Task: estimate the r2SCAN meta-GGA result for tetragonal Ga$_{5}$La$_{4}$Ca [P4/mmm].
Answer: La 5d orbital occupancy per atom 2.2, mean energy of the filled lanthanum 5d states measured from the Fermi level -2.00 eV, La 4f orbital occupancy per atom 0.2, mean energy of the filled lanthanum 4f states measured from the Fermi level -1.04 eV, Ga 4s orbital occupancy per atom 1.3 and mean energy of the filled gallium 4s states measured from the Fermi level -5.91 eV

Task: estimate the r2SCAN meta-GGA result for tetragonal BiTiZr [I4/mmm].
Answer: Zr 4d orbital occupancy per atom 3.3, mean energy of the filled zirconium 4d states measured from the Fermi level -2.04 eV, Ti 3d orbital occupancy per atom 3.0, mean energy of the filled titanium 3d states measured from the Fermi level -1.44 eV, Bi 6s orbital occupancy per atom 1.6 and mean energy of the filled bismuth 6s states measured from the Fermi level -12.14 eV

Task: estimate the r2SCAN+rVV10 result for monoclinic Cr$_{2}$ScTe$_{4}$ [C2/m].
Answer: Sc 3d orbital occupancy per atom 1.8, mean energy of the filled scandium 3d states measured from the Fermi level -2.85 eV, Cr 3d orbital occupancy per atom 4.9, mean energy of the filled chromium 3d states measured from the Fermi level -2.44 eV, Te 5s orbital occupancy per atom 1.8 and mean energy of the filled tellurium 5s states measured from the Fermi level -11.67 eV

Q: What does r2SCAN meta-GGA give for Zn2Ga6Sn [P4/mmm]?
A: The Sn 5s orbital occupancy per atom is 1.8, the mean energy of the filled tin 5s states measured from the Fermi level is -6.64 eV, the Sn 5p orbital occupancy per atom is 2.7 and the mean energy of the filled tin 5p states measured from the Fermi level is -3.05 eV.

Task: estimate the r2SCAN meta-GGA result for Sr2LaCu2GaO7 [Ima2].
Answer: La 5d orbital occupancy per atom 1.2, occupied La 5d band centre relative to the VBM -3.46 eV, La 4f orbital occupancy per atom 0.3, occupied La 4f band centre relative to the VBM -2.22 eV, Cu 3d orbital occupancy per atom 9.2 and occupied Cu 3d band centre relative to the VBM -2.57 eV

Q: What does r2SCAN meta-GGA give for orthorhombic Ti$_{2}$Cd$_{2}$BaO$_{7}$ [Imm2]?
A: The Ba 5p orbital occupancy per atom is 5.9, the occupied Ba 5p band centre relative to the VBM is -10.76 eV, the Cd 4d orbital occupancy per atom is 9.9, the occupied Cd 4d band centre relative to the VBM is -7.05 eV, the Ti 3d orbital occupancy per atom is 2.0 and the occupied Ti 3d band centre relative to the VBM is -3.26 eV.

Q: What does r2SCAN meta-GGA give for monoclinic Zn$_{2}$CuLa$_{8}$ [C2/m]?
A: The Zn 3d orbital occupancy per atom is 9.9 and the mean energy of the filled zinc 3d states measured from the Fermi level is -7.03 eV.

Task: estimate the r2SCAN+rVV10 result for monoclinic ZrCs$_{2}$I$_{4}$Cl$_{2}$ [C2/m].
Answer: Cs 5p orbital occupancy per atom 6.0, occupied Cs 5p band centre relative to the VBM -7.22 eV, Zr 4d orbital occupancy per atom 2.5, I 5p orbital occupancy per atom 5.4, occupied I 5p band centre relative to the VBM -1.19 eV and Cl 3p orbital occupancy per atom 5.5